We ran TASK on r²SCAN+rVV10 geometries on (0001)-oriented wurtzite Al0.67Sc0.33N between short-circuited titanium-terminated TiN(111) electrodes (8 cation planes thick, ordered alloy with zigzag chains of the rarer cation, rock-salt TiN strained to fit the film, single domain, with 1/3 F added for each outermost cation at its top interface, polarized away from the top interface) (remark: the same calculation in HSE06 missed its lab check; the electrode is strained by up to 5.6%; an interface reacted; a band edge is near the Fermi level in r2SCAN+rVV10, so carriers may spill into the film) and found that its electron barrier (interface that the polarization points away from) is 0.60 eV, its electron barrier (interface that the polarization points toward) is 2.12 eV, its hole barrier (interface that the polarization points away from) is 3.34 eV and its hole barrier (interface that the polarization points toward) is 1.82 eV.
When a (001)-oriented ferroelectric PbZr0.5Ti0.5O3 film (P4mm) sandwiched between short-circuited iridium-terminated IrAl(001) electrodes (17 cation planes thick, ending in PbO, ordered alloy, CsCl-type IrAl strained to fit the film, abrupt single-domain model) is calculated with HSE06 band edges on the r²SCAN+rVV10 line-up (remark: this method missed its lab check; the electrode is strained by up to 5.7%), the electron barrier (interface that the polarization points away from) is 1.40 eV, the electron barrier (interface that the polarization points toward) is 1.59 eV, the hole barrier (interface that the polarization points away from) is 2.12 eV and the hole barrier (interface that the polarization points toward) is 1.94 eV.